* orthorhombic BaZn2O3 in Immm, (011) face: DFT (r2SCAN) (remark: may be polar) surface energy 2.03 J/m²
* orthorhombic LaTmSc2O6 in Pmc2_1, (211) face: DFT (r2SCAN) surface energy 1.32 J/m²